Computed values

At the r2SCAN level, Ag_W at the unstable stacking fault along the 1/2[1-11] slip path on (110) in W (tungsten) (Im-3m) (remark: not checked against measurements; the reference site may not be converged) shows a ΔE_seg (site adjacent to the fault plane, nearest position, negative = segregation favored) of -1.099 eV and a Δγ per 1% of sites (dilute random solution estimate) of -56.1 mJ/m².